## aqueous cleavage of the Si-H bond of Si-H at a corner of a ten-atom cage cut from silicon and capped with H, as on a (111) face (a cluster model of silicon) by water (helped by NH3), 3 further explicit waters, etchant at 1 mol/L, an alternative to the lowest path found, associative path
r2SCAN-D4/SMD//B3LYP-D4 results
remark: this method missed its lab check
Gibbs free energy of activation ΔG‡ at 25 °C for the greatest climb from the reactants or any previously reached minimum: 98.7 kJ/mol

## decomposition of Co(CO)3(NO)* to Co(CO)2(NO)* + CO* on I-covered Co/Si-terminated CoSi(100) at 4.3 I/nm², 1.17 nm² cell
RPBE//rev-vdW-DF2 results
remark: the surface itself rearranges; an adsorbed state may be short-lived; the barrier may be far too high, as the top wasn't joined to the reactant; no saddle, as the path falls straight to the products; the reactant is unbound in this method, so this means little
activation energy along the proposed path, from the adsorbed reactant: 0.65 eV